## CdSb (Pbca), on the r2SCAN+rVV10 structure
G0W0@r2SCAN results
theoretical direct band gap: 0.73 eV

## cubic perovskite CsCaCl3 (Pm-3m), on the r2SCAN+rVV10 structure
evGW0 results
theoretical direct band gap: 9.09 eV